First-principles data

- HfZrTaS6 [P3m1]: DFT (LDA) (remark: doubtful: it includes the strain energy of another functional's geometry) formation energy per atom -1.50 eV per atom
- GaAl4As2Sb3 [I-4m2]: PET-OMat-S+D3(BJ) (machine-learned potential) formation energy per atom -0.15 eV per atom
- Ti2FeNi9 [P4/mmm]: SOGGA (remark: doubtful: it includes the strain energy of another functional's geometry) formation energy per atom -0.34 eV per atom
- LaZr2Si [Cmcm]: DFT-PBEsol formation energy per atom -0.45 eV per atom
- LuGe3O6H3 [R3m]: MACE-MPA-0 (machine-learned potential) (remark: doubtful: it relaxed to a cell whose proportions differ from the given one's by over 8%) formation energy per atom -1.56 eV per atom
- LaZnSi2 [P21/m]: SOGGA (remark: doubtful: it includes the strain energy of another functional's geometry) formation energy per atom -0.58 eV per atom
- KCoO2 [P63/mmc]: DFT-PBEsol formation energy per atom -1.26 eV per atom
- CaCdPH [R-3m]: DFT-HSE06 (remark: doubtful: it includes the strain energy of another functional's geometry) formation energy per atom -0.63 eV per atom